Within r²SCAN+rVV10, C25H34O3 (P1) is found to have a B/G ratio of 1.98, a longitudinal speed of sound of 3.87 km/s, a transverse elastic wave velocity vt of 2.13 km/s, an average sound velocity of 2.37 km/s, a θ_Debye of 350 K and a κ_min of 1.1 W m⁻¹ K⁻¹. Within r2SCAN, cubic Pu2O3 is found to have a B/G ratio of 2.78, a longitudinal speed of sound of 4.15 km/s, a transverse elastic wave velocity vt of 2.05 km/s, an average sound velocity of 2.30 km/s, a θ_Debye of 268 K and a κ_min of 0.70 W m⁻¹ K⁻¹.